Relaxed structures from a DFT study of these cases:
- C on O's site with added H near the interface of amorphous HfO2 on amorphous In3GaZn2O8
- C on O's site near the interface of amorphous HfO2 on amorphous In3GaZn2O8

They can include metastable forms and reference structures, such as a clean host or a free molecule. Learned potentials proposed many of the starting structures, and made any amorphous part.

A periodic cell (CGa10HHf40In30O159Zn20, charge +2, net moment 1 μB), relaxed in r2SCAN:
261
Lattice="11 0 0 0 11 0 0 0 26.6804" pbc="T T T"
O 4.321 5.765 0.325
In 1.708 9.29 0.304
O 5.077 10.996 0.499
O 3.472 8.289 0.723
Ga 0.818 4.108 0.75
O 10.468 5.398 0.869
In 9.616 1.846 0.975
Zn 5.069 1.874 1.087
O 0.4 7.79 1.125
O 6.981 5.321 1.431
Zn 6.896 7.422 1.431
O 7.392 9.672 1.486
O 8.846 7.364 1.575
In 9.621 9.394 1.823
O 0.564 2.634 1.904
O 0.708 10.214 1.944
O 1.927 5.072 1.984
In 4.839 9.535 1.998
In 1.846 0.975 2.087
In 3.662 6.516 2.127
In 8.873 5.279 2.33
Zn 7.233 0.396 2.373
O 3.567 2.174 2.418
Ga 0.742 6.487 2.425
O 9.244 0.404 2.483
O 6.416 2.262 2.506
Zn 5.936 4.115 2.481
O 9.134 3.212 2.749
O 5.383 7.63 2.761
O 3.128 10.43 2.987
Zn 3.022 3.813 3.303
O 2.131 7.353 3.314
O 4.596 5.031 3.474
O 5.773 10.708 3.579
O 10.516 5.901 3.658
Zn 4.267 0.909 3.839
In 1.568 9.252 3.8
Zn 7.765 2.441 3.944
O 10.288 9.078 3.92
In 10.984 3.429 3.979
O 7.902 5.62 4.237
O 0.721 1.297 4.253
In 9.986 0.126 4.534
In 5.773 6.577 4.664
In 9.252 7.372 4.696
O 1.861 3.908 4.821
O 8.025 0.671 4.905
O 7.285 8.075 4.915
In 6.635 9.924 5.34
O 3.547 1.375 5.513
O 7.053 3.083 5.649
O 9.796 3.66 5.66
Ga 8.095 4.643 5.849
O 3.875 6.897 5.767
O 1.893 9.22 5.87
In 1.571 1.276 6.234
In 2.62 5.252 6.219
O 6.322 5.465 6.341
O 4.777 9.698 6.447
O 10.725 0.078 6.55
O 9.924 7.926 6.586
Ga 3.403 8.434 6.652
Zn 5.493 3.562 6.824
Ga 4.292 0.433 6.919
In 7.67 1.43 6.884
Zn 0.314 9.199 7.006
O 7.502 10.37 7.201
O 5.625 1.568 7.465
O 3.809 4.154 7.484
O 8.806 5.282 7.493
O 1.035 5.513 7.505
In 10.58 3.983 7.679
O 2.76 0.39 7.919
O 0.854 2.288 7.986
Ga 9.175 7.028 7.958
O 9.083 2.295 8.078
Zn 6.401 6.057 8.116
O 2.953 8.072 8.46
In 10.369 0.61 8.606
O 7.556 7.542 8.748
O 6.354 4.091 8.797
O 0.545 9.754 8.927
Zn 1.446 6.651 9.024
In 6.994 9.617 9.021
O 10.427 6.971 9.316
Zn 2.179 2.032 9.383
Zn 5.461 1.328 9.451
In 4.347 4.452 9.496
In 2.67 9.927 9.502
O 9.069 9.984 9.646
O 4.998 10.4 9.622
In 8.05 3.358 9.667
O 5.298 6.442 9.725
O 9.996 4.204 9.901
O 7.296 1.333 9.958
O 4.034 2.464 9.974
O 2.71 5.576 10.28
Ga 10.551 8.746 10.268
O 10.303 1.276 10.603
O 2.255 0.516 10.76
In 3.721 7.332 10.767
O 1.331 7.87 10.806
Ga 9.796 5.903 10.857
In 6.957 7.081 10.956
In 8.55 0.284 11.224
O 1.688 2.996 11.239
O 6.69 9.129 11.158
O 7.994 5.342 11.313
O 9.189 7.686 11.323
O 3.514 9.193 11.594
Ga 5.153 10.117 11.602
In 10.665 3.092 11.722
Zn 0.711 0.384 11.862
O 8.408 2.849 11.875
In 3.521 1.902 11.996
H 6.397 2.907 12.091
O 10.797 9.676 12.072
In 2.182 4.781 12.196
O 10.929 5.247 12.213
O 5.363 0.857 12.326
O 4.139 3.974 12.382
O 5.128 6.784 12.47
C 7.355 2.688 12.562
In 1.301 8.286 12.844
In 9.104 8.726 13.117
O 8.099 10.614 13.117
O 10.773 1.511 13.194
Ga 5.282 5.064 13.326
Zn 7.712 5.211 13.344
O 2.582 0.917 13.63
O 2.184 6.411 13.555
O 7.399 2.2 13.71
O 5.252 9.799 13.67
O 7.666 7.408 13.914
Zn 5.79 7.953 13.917
O 1.202 3.815 13.979
O 10.624 7.519 14.001
Hf 6.368 0.418 14.287
Zn 3.383 10.243 14.271
O 9.251 4.641 14.38
Hf 0.108 5.568 14.4
Zn 9.668 0.765 14.686
Hf 1.165 1.947 14.74
O 2.205 8.705 14.729
O 4.399 5.214 15.136
O 5.138 2.054 15.401
Hf 3.089 6.873 15.425
O 0.393 10.936 15.414
O 8.047 0.268 15.519
Zn 8.499 6.862 15.548
O 10.399 2.44 15.722
O 4.869 7.902 15.657
Hf 5.801 3.95 16.012
O 1.539 5.692 16.032
O 7.183 5.415 16.19
O 3.028 10.63 16.238
O 5.733 10.708 16.165
O 2.498 2.403 16.272
O 10.057 5.97 16.299
O 7.496 2.778 16.393
Hf 9.204 3.915 16.397
Hf 1.259 9.69 16.654
Hf 4.206 1.021 16.885
O 7.585 7.843 17.04
Hf 5.734 8.893 17.171
O 2.443 7.783 17.321
Hf 7.77 0.929 17.372
O 10.728 8.292 17.399
O 10.967 4.098 17.692
Hf 0.611 6.434 17.73
O 9.429 10.659 17.744
Hf 1.813 3.339 17.901
O 5.533 4.313 18.001
O 8.468 4.624 18.25
Hf 7.021 6.025 18.152
O 5.9 1.283 18.313
O 9.195 2.041 18.339
O 5.279 7.312 18.428
Hf 8.979 8.791 18.391
O 4.418 9.892 18.466
O 7.145 9.962 18.494
O 1.274 10.662 18.454
O 3.421 2.066 18.603
O 2.126 5.127 18.77
O 0.903 2.069 19.136
Hf 10.449 0.545 19.277
Hf 3.527 8.13 19.391
Hf 5.219 2.91 19.549
Hf 9.911 3.669 19.5
O 10.612 5.916 19.526
O 8.2 7.133 19.451
O 1.459 7.713 19.761
Hf 2.474 0.71 20.043
O 9.961 9.43 20.041
Hf 5.857 10.613 20.024
O 6.891 2.763 20.462
O 4.553 1.093 20.659
Hf 1.464 5.761 20.685
O 3.596 6.561 20.659
O 2.708 9.741 20.707
O 9.818 1.926 20.754
O 8.662 4.581 20.761
O 5.043 9.007 20.891
O 0.648 0.18 21.005
O 0.432 3.985 21.021
O 4.345 3.796 21.119
Hf 9.237 6.42 21.145
Hf 0.688 9.081 21.226
O 7.316 10.713 21.315
O 2.312 1.959 21.661
O 0.062 7 21.902
Hf 0.318 2.148 22.119
Hf 7.482 3.641 22.135
O 8.012 7.694 22.091
O 6.356 5.335 22.338
Hf 4.333 5.58 22.315
O 2.2 5.652 22.557
Hf 3.879 9.18 22.616
Hf 4.136 2.186 22.68
Hf 8.207 9.614 22.653
O 1.953 8.586 22.817
O 10.219 9.437 22.8
O 4.197 0.081 23.083
O 8.764 5.376 23.095
O 6.178 2.408 23.218
O 8.906 2.66 23.297
O 4.789 7.433 23.279
O 4 4.064 23.626
O 0.607 0.697 23.734
O 0.447 3.276 23.813
Hf 7.214 6.69 23.83
Hf 1.31 6.907 23.864
O 7.256 8.746 24.235
O 8.624 10.99 24.221
O 3.206 1.857 24.546
Hf 9.733 4.216 24.563
Hf 7.516 1.735 24.701
Hf 10.49 10.272 24.719
O 3.733 9.239 24.841
O 6.12 0.24 24.91
O 10.884 5.939 24.893
O 5.71 5.81 24.97
O 2.792 6.33 25.027
O 0.576 8.527 25.247
Hf 4.115 0.148 25.281
Hf 1.172 1.899 25.304
O 8.01 3.57 25.468
O 8.353 6.365 25.49
Hf 3.852 4.328 25.616
Hf 4.456 7.419 25.63
Hf 7.256 9.938 26.103
O 10.846 0.569 26.219
O 10.578 3.119 26.184
O 9.264 9.191 26.214
O 5.279 3.145 26.337
O 2.148 3.541 26.277
Zn 6.736 4.734 26.308
Hf 9.998 7.145 26.37
O 2.386 0.345 26.513
O 6.063 8.282 26.514
O 7.936 0.994 26.618

A periodic cell (CGa10HHf40In30O159Zn20, charge +2, net moment 1 μB), relaxed in r2SCAN:
261
Lattice="11 0 0 0 11 0 0 0 26.6804" pbc="T T T"
O 4.317 5.756 0.337
In 1.714 9.286 0.303
O 5.079 0 0.529
O 3.466 8.279 0.743
Ga 0.832 4.106 0.762
O 10.492 5.407 0.902
In 9.623 1.847 0.986
Zn 5.069 1.881 1.083
O 0.393 7.805 1.148
O 6.974 5.318 1.448
Zn 6.901 7.421 1.443
O 7.409 9.654 1.497
O 8.85 7.355 1.613
In 9.622 9.397 1.827
O 0.565 2.641 1.926
O 1.926 5.056 2.02
In 4.846 9.519 2.003
O 0.71 10.221 1.95
In 1.853 0.975 2.076
In 3.655 6.504 2.135
Zn 7.224 0.406 2.322
In 8.867 5.269 2.331
O 3.561 2.178 2.406
Ga 0.729 6.477 2.423
O 9.234 0.407 2.503
Zn 5.929 4.111 2.488
O 6.389 2.256 2.552
O 9.114 3.202 2.758
O 5.376 7.615 2.775
O 3.135 10.428 2.985
Zn 3.018 3.796 3.324
O 2.119 7.341 3.316
O 4.587 5.018 3.487
O 5.801 10.697 3.574
O 10.512 5.889 3.67
Zn 4.306 0.911 3.801
In 1.565 9.248 3.769
O 10.287 9.084 3.917
Zn 7.755 2.413 3.982
In 10.972 3.438 3.967
O 0.704 1.296 4.227
O 7.887 5.618 4.232
In 9.973 0.13 4.536
In 5.777 6.572 4.667
In 9.244 7.366 4.676
O 1.856 3.854 4.853
O 7.285 8.081 4.894
O 8.03 0.674 4.968
O 3.543 1.406 5.447
In 6.659 9.932 5.354
O 9.777 3.646 5.636
O 7.049 3.07 5.682
O 3.871 6.881 5.74
Ga 8.068 4.638 5.843
O 1.883 9.178 5.829
In 1.572 1.381 6.178
In 2.634 5.234 6.229
O 6.299 5.467 6.348
O 4.75 9.716 6.357
O 10.755 0.086 6.513
O 9.878 7.982 6.55
Ga 3.412 8.434 6.587
Ga 4.26 0.44 6.848
Zn 5.485 3.558 6.853
In 7.634 1.422 6.981
Zn 0.318 9.192 6.965
O 7.486 10.346 7.232
O 5.575 1.552 7.433
O 8.797 5.345 7.424
O 0.983 5.576 7.39
O 3.809 4.166 7.514
In 10.553 4.014 7.647
O 2.721 0.413 7.833
O 0.868 2.342 7.918
Ga 9.101 7.095 7.915
O 9.097 2.317 8.091
Zn 6.431 6.02 8.148
O 2.979 8.102 8.407
In 10.371 0.589 8.539
O 7.512 7.571 8.747
O 6.369 4.044 8.788
O 0.55 9.738 8.869
Zn 1.333 6.628 8.962
In 7.046 9.689 9.123
O 10.36 7.039 9.261
Zn 5.421 1.269 9.439
Zn 2.133 2.055 9.366
In 2.655 9.99 9.408
In 4.366 4.412 9.561
O 4.906 10.345 9.606
O 7.291 1.152 9.713
In 8.06 3.357 9.739
O 9.099 10.02 9.737
O 10.082 4.267 9.776
O 5.322 6.372 9.775
O 4.016 2.418 9.917
O 2.66 5.589 10.118
Ga 10.534 8.774 10.255
In 3.665 7.388 10.445
O 10.503 1.201 10.492
O 1.289 7.814 10.719
O 2.322 0.492 10.764
Ga 9.815 5.918 10.777
In 6.98 7.051 11.033
O 8.021 5.258 11.138
In 8.602 0.577 11.219
O 1.688 2.998 11.16
O 6.604 9.08 11.151
O 9.152 7.65 11.352
In 10.67 3.035 11.59
O 3.482 9.055 11.607
Ga 5.083 10.071 11.589
O 8.584 2.702 11.73
Zn 0.772 0.35 11.853
In 3.539 1.933 11.958
In 2.064 4.856 12.042
O 10.879 9.637 12.05
O 4.022 4.102 12.11
O 5.395 0.843 12.214
H 6.197 3.009 12.223
O 10.896 5.233 12.165
O 5.461 6.687 12.585
In 1.424 8.265 12.765
Zn 8.189 4.294 12.871
O 8.09 10.713 13.014
O 10.807 1.454 13.146
In 9.211 8.797 13.102
C 6.35 3.452 13.211
Ga 5.089 5.033 13.288
O 2.275 6.399 13.487
O 2.657 1.006 13.641
O 5.206 9.83 13.648
O 1.242 3.844 13.924
O 10.724 7.505 13.927
Zn 5.851 8.004 13.953
Hf 6.485 0.369 14.12
O 6.456 2.518 14.175
O 7.742 7.938 14.189
Zn 3.381 10.303 14.311
O 9.261 4.69 14.371
Hf 0.14 5.589 14.38
Zn 9.738 0.746 14.687
Hf 1.153 2.002 14.699
O 2.247 8.694 14.685
O 4.489 5.249 15.065
O 8.084 0.338 15.448
Zn 8.495 6.788 15.442
Hf 3.116 6.917 15.396
O 0.407 10.906 15.382
O 10.325 2.47 15.625
O 4.887 7.935 15.666
O 4.684 2.322 15.986
Hf 5.833 3.873 16.032
O 1.569 5.728 15.988
O 7.254 5.391 16.163
O 3.037 10.544 16.246
O 5.8 10.816 16.151
O 10.088 5.958 16.273
O 2.165 2.228 16.415
Hf 9.205 3.935 16.404
O 7.502 2.759 16.518
Hf 1.247 9.701 16.668
Hf 4.18 0.862 17.109
O 7.599 7.827 17.066
Hf 5.795 8.911 17.151
O 2.458 7.786 17.323
Hf 7.776 0.889 17.351
O 10.751 8.273 17.409
O 10.962 4.061 17.699
Hf 0.639 6.419 17.704
O 9.457 10.633 17.721
Hf 1.796 3.285 17.987
O 5.605 4.367 18.057
Hf 7.044 6.021 18.125
O 8.494 4.628 18.276
O 5.95 1.24 18.441
O 9.203 1.993 18.378
O 5.291 7.364 18.411
Hf 8.995 8.764 18.379
O 4.449 9.938 18.461
O 7.178 9.955 18.509
O 1.284 10.676 18.476
O 3.418 2.061 18.71
O 2.116 5.152 18.764
O 0.882 2.06 19.245
Hf 10.438 0.517 19.305
Hf 3.55 8.14 19.378
Hf 5.258 2.931 19.545
Hf 9.901 3.643 19.512
O 10.623 5.929 19.525
O 8.205 7.127 19.471
O 1.48 7.729 19.781
O 9.968 9.424 20.05
Hf 2.472 0.715 20.125
Hf 5.897 10.638 20.051
O 6.901 2.779 20.509
O 3.619 6.567 20.644
O 4.567 1.086 20.727
Hf 1.467 5.771 20.669
O 2.719 9.742 20.732
O 9.797 1.915 20.798
O 8.688 4.576 20.798
O 5.052 9.02 20.895
O 0.431 3.993 21.037
O 0.642 0.171 21.053
O 4.357 3.79 21.128
Hf 9.247 6.423 21.13
Hf 0.696 9.073 21.237
O 7.344 10.724 21.356
O 2.313 1.965 21.725
O 0.065 7.006 21.914
Hf 0.308 2.16 22.131
O 8.027 7.687 22.119
Hf 7.498 3.646 22.168
Hf 4.338 5.576 22.294
O 6.362 5.335 22.359
O 2.214 5.664 22.55
Hf 3.889 9.177 22.617
Hf 4.158 2.185 22.69
Hf 8.215 9.604 22.681
O 1.96 8.588 22.838
O 10.221 9.436 22.831
O 4.2 0.073 23.119
O 8.761 5.364 23.136
O 6.193 2.418 23.267
O 8.914 2.652 23.344
O 4.789 7.428 23.292
O 4.006 4.072 23.629
O 0.609 0.7 23.76
O 0.453 3.281 23.838
Hf 7.221 6.68 23.84
Hf 1.316 6.902 23.86
O 7.256 8.735 24.264
O 8.62 10.979 24.27
O 3.224 1.865 24.577
Hf 9.74 4.215 24.586
Hf 7.52 1.74 24.737
Hf 10.499 10.277 24.734
O 6.125 0.237 24.941
O 10.89 5.945 24.912
O 3.729 9.232 24.868
O 5.718 5.811 24.992
O 2.791 6.323 25.041
Hf 4.121 0.143 25.294
Hf 1.182 1.905 25.314
O 0.58 8.528 25.266
O 8.039 3.558 25.53
O 8.353 6.366 25.527
Hf 3.862 4.321 25.615
Hf 4.453 7.412 25.633
Hf 7.262 9.924 26.11
O 10.849 0.578 26.244
O 10.597 3.127 26.214
O 9.275 9.186 26.241
O 5.301 3.15 26.348
O 2.165 3.538 26.3
Zn 6.748 4.741 26.317
Hf 10.006 7.147 26.379
O 2.389 0.342 26.534
O 6.047 8.289 26.547
O 7.923 0.988 26.672

A periodic cell (CGa10HHf40In30O159Zn20, net moment 1 μB), relaxed in r2SCAN:
261
Lattice="11 0 0 0 11 0 0 0 26.6804" pbc="T T T"
O 4.336 5.749 0.325
In 1.725 9.256 0.253
O 5.071 0.009 0.508
Ga 0.836 4.092 0.739
O 3.47 8.264 0.73
O 10.505 5.399 0.899
In 9.621 1.84 0.952
Zn 5.079 1.876 1.078
O 0.4 7.792 1.118
O 7.007 5.301 1.424
Zn 6.905 7.39 1.417
O 7.415 9.66 1.476
O 8.851 7.342 1.573
In 9.614 9.388 1.787
O 0.587 2.62 1.906
O 0.704 10.218 1.894
In 1.883 0.96 1.986
O 1.943 5.058 1.975
In 4.873 9.508 1.957
In 3.665 6.509 2.117
Zn 7.224 0.421 2.282
In 8.887 5.263 2.337
O 3.578 2.161 2.409
Ga 0.736 6.463 2.396
O 9.236 0.405 2.471
O 6.429 2.273 2.518
Zn 5.934 4.116 2.456
O 9.146 3.197 2.758
O 5.395 7.61 2.756
O 3.139 10.417 2.924
Zn 3.039 3.802 3.281
O 2.115 7.342 3.293
O 4.611 5.021 3.466
O 5.798 10.708 3.54
O 10.514 5.922 3.654
In 1.545 9.255 3.688
Zn 4.261 0.862 3.819
O 10.275 9.086 3.877
Zn 7.757 2.444 3.978
In 0.016 3.388 3.97
O 0.714 1.27 4.233
O 7.901 5.618 4.237
In 9.96 0.128 4.495
In 5.803 6.582 4.658
In 9.261 7.374 4.672
O 1.878 3.949 4.78
O 7.312 8.107 4.849
O 8.027 0.699 4.949
In 6.669 9.95 5.319
O 3.527 1.342 5.483
O 9.821 3.67 5.624
O 3.865 6.929 5.633
O 7.078 3.105 5.695
O 1.889 9.338 5.739
Ga 8.112 4.66 5.865
In 1.574 1.12 6.195
In 2.652 5.277 6.192
O 4.779 9.719 6.323
O 6.355 5.539 6.376
O 10.695 0.017 6.482
O 9.941 7.927 6.549
Ga 3.39 8.48 6.495
Ga 4.293 0.418 6.898
Zn 5.533 3.604 6.889
In 7.653 1.424 6.978
Zn 0.373 9.149 6.97
O 7.486 10.346 7.208
O 5.594 1.578 7.412
O 3.867 4.281 7.501
O 8.865 5.31 7.453
O 1.068 5.547 7.457
In 10.646 3.982 7.629
O 2.779 0.289 7.916
O 0.91 2.246 7.874
Ga 9.2 7.046 7.946
O 9.137 2.332 8.053
Zn 6.401 6.079 8.192
O 2.885 8.091 8.222
In 10.361 0.569 8.504
O 6.374 4.094 8.799
O 7.593 7.554 8.758
O 0.562 9.768 8.834
Zn 1.558 6.713 8.976
In 7.072 9.655 9.107
Zn 2.219 1.887 9.277
O 10.49 7.028 9.277
Zn 5.477 1.295 9.428
In 2.719 9.747 9.542
In 4.347 4.493 9.561
O 5.033 10.355 9.629
O 7.35 1.189 9.655
In 8.091 3.387 9.707
O 9.111 10.018 9.694
O 4.04 2.454 9.809
O 10.144 4.255 9.75
O 5.331 6.451 9.861
Ga 10.574 8.793 10.212
O 2.7 5.669 10.279
O 10.544 1.188 10.443
O 1.442 8.073 10.672
O 2.427 0.434 10.776
Ga 9.861 5.891 10.767
In 7.072 7.041 11.04
O 8.078 5.225 11.137
In 8.614 0.561 11.192
O 1.765 2.978 11.173
In 3.857 7.148 11.237
O 6.748 9.108 11.235
O 9.215 7.64 11.309
In 10.723 3.034 11.506
Ga 5.237 10.153 11.617
Zn 0.798 0.337 11.731
O 8.663 2.667 11.656
O 3.662 9.128 11.69
In 3.626 1.974 11.843
O 10.849 9.672 12.02
O 4.132 4.113 12.08
O 5.491 0.971 12.159
In 2.105 4.786 12.175
O 10.943 5.237 12.159
O 5.51 6.685 12.62
In 1.361 8.333 12.762
Zn 7.968 4.033 12.865
In 9.153 8.804 13.05
O 10.982 1.472 13.083
O 8.309 10.797 13.069
O 2.632 6.618 13.191
Ga 5.262 4.925 13.3
O 2.856 1.19 13.737
O 5.349 10.043 13.697
C 6.407 3.393 13.808
O 10.719 7.501 13.841
Zn 5.903 8.155 13.948
O 1.207 3.934 13.992
O 7.743 7.775 14.066
Hf 6.345 0.823 14.234
H 3.545 1.586 14.347
Zn 9.698 0.612 14.445
O 9.116 4.664 14.365
Hf 10.926 5.583 14.356
Zn 3.544 10.194 14.42
O 2.213 8.775 14.652
Hf 1.002 2.06 14.775
O 4.357 5.322 14.996
O 4.845 1.861 15.255
Hf 3.138 6.979 15.318
O 8.03 0.675 15.353
O 0.397 10.955 15.351
Zn 8.258 6.716 15.513
O 10.259 2.479 15.579
O 4.856 8.087 15.605
O 1.462 5.944 15.799
Hf 5.65 3.869 15.87
O 9.956 5.96 16.242
O 2.297 2.247 16.311
O 6.936 5.413 16.317
O 3.08 10.632 16.279
O 5.914 10.866 16.259
Hf 9.105 3.909 16.406
O 7.307 2.831 16.563
Hf 1.28 9.735 16.655
Hf 4.243 1.06 17.038
O 7.598 7.947 17.024
Hf 5.794 8.985 17.175
Hf 7.722 0.923 17.325
O 2.472 7.845 17.279
O 4.428 3.397 17.412
O 10.761 8.295 17.357
O 0.107 4.111 17.557
Hf 0.611 6.407 17.627
O 9.426 10.693 17.641
Hf 2.015 3.313 17.937
O 9.21 2.093 18.242
O 8.594 4.693 18.209
Hf 7.042 6.053 18.292
Hf 9.003 8.818 18.328
O 5.906 1.286 18.42
O 5.256 7.443 18.385
O 4.443 9.991 18.488
O 1.24 10.687 18.451
O 7.188 10.015 18.553
O 2.133 5.217 18.708
O 3.302 1.858 18.768
O 0.85 2.158 19.148
Hf 10.442 0.585 19.216
O 5.912 4.843 19.245
Hf 3.545 8.18 19.331
Hf 10.025 3.69 19.406
Hf 5.192 3.03 19.474
O 10.641 5.894 19.488
O 8.292 7.2 19.476
O 1.444 7.746 19.738
O 9.97 9.492 19.989
Hf 5.879 10.729 20.065
Hf 2.447 0.681 20.165
O 6.782 2.519 20.545
Hf 1.488 5.803 20.626
O 3.592 6.618 20.633
O 9.778 1.961 20.7
O 8.688 4.516 20.715
O 2.678 9.714 20.734
O 4.487 1.052 20.786
O 5.043 9.064 20.89
O 0.578 0.195 21.015
O 0.446 4.015 21.036
O 4.218 3.723 21.133
Hf 9.26 6.359 21.114
Hf 0.657 9.079 21.192
O 7.308 10.698 21.413
O 2.253 1.94 21.765
O 0.063 6.995 21.875
Hf 7.492 3.524 22.027
Hf 0.254 2.171 22.089
O 8.013 7.628 22.091
Hf 4.36 5.526 22.2
O 6.376 5.231 22.365
O 2.233 5.659 22.522
Hf 3.876 9.143 22.583
Hf 4.132 2.171 22.661
Hf 8.185 9.541 22.673
O 1.933 8.578 22.821
O 10.198 9.409 22.803
O 4.161 0.036 23.127
O 8.818 5.352 23.076
O 6.176 2.389 23.274
O 8.913 2.609 23.284
O 4.774 7.385 23.267
O 4.019 4.083 23.618
O 0.577 0.689 23.728
O 0.43 3.273 23.819
Hf 7.24 6.6 23.798
Hf 1.336 6.879 23.824
O 7.249 8.659 24.266
O 8.6 10.925 24.263
Hf 9.719 4.217 24.547
O 3.213 1.857 24.568
Hf 7.516 1.714 24.682
Hf 10.494 10.259 24.695
O 6.121 0.2 24.917
O 10.914 5.921 24.895
O 3.718 9.204 24.868
O 5.745 5.804 24.995
O 2.788 6.315 25.05
O 0.571 8.511 25.24
Hf 4.115 0.126 25.261
Hf 1.164 1.905 25.266
O 8.036 3.522 25.487
O 8.392 6.282 25.485
Hf 3.858 4.319 25.592
Hf 4.471 7.39 25.596
Hf 7.267 9.904 26.081
O 10.836 0.575 26.206
O 10.592 3.13 26.198
O 9.275 9.158 26.217
O 2.163 3.521 26.275
Zn 6.753 4.699 26.3
O 5.293 3.155 26.353
Hf 10.02 7.123 26.35
O 2.379 0.322 26.507
O 7.917 0.975 26.646
O 6.031 8.297 26.562
